triclinic Ag2Sn3GeAs6 in P1 by MACE-MPA-0 (machine-learned potential) → formation energy -0.01 eV per atom
tetragonal Au4S3 in I41/amd by DFT-PBEsol → formation energy 0.04 eV per atom
orthorhombic YRu2GeC in Cmcm by PET-OMat-S (machine-learned potential) → formation energy -0.50 eV per atom
CaMgMnGa2 in P4/mmm by PET-OMat-S (machine-learned potential) → formation energy -0.07 eV per atom
Nb2WSi3C6 in P3m1 by DFT-PBEsol → formation energy 0.07 eV per atom
monoclinic In2Ga2SnO8 in C2/m by vdW-DF2 (remark: doubtful: it includes the strain energy of another functional's geometry) → formation energy -1.68 eV per atom
Sc3Co2Ag3 in P-62m by DFT-PBEsol → formation energy -0.25 eV per atom
TiSe in P-6m2 by DFT (LDA) → formation energy -1.30 eV per atom; vs experiment: TiSe (phase not stated): formation enthalpy -222 kJ/mol, or -1.15 eV/atom (298.15 K, provisional value, uncertainty 42 kJ/mol, phase homogeneity range uncertain, calorimetry)